Computed values

## Ti4IrPd in P4/mmm, no. 123
GGA-PBEsol results
mean atomic volume: 15.2 A^3/atom

## Sr2Sn4SbAs3 in Cm, no. 8
HSE results
mean atomic volume: 29.1 A^3/atom